r2SCAN on r2SCAN+rVV10 geometries run on clean Ru(0001) surface, surface Ru atom (bonded to 9 Ru, and to B and Cl of the adsorbate; 0.1 Å above the adsorbate-free surface's top heavy atom; one of 2 alike) beside reacted BCl3 (split into BCl2 (on Ru) and Cl (on Ru)), surface coverage 0.99 nm⁻² (remark: other products may be lower) finished: ground-state Bader charge of Ru = 0.07 e, QTAIM charge of Ru in the presence of the core hole, including the hole's charge = -0.22 e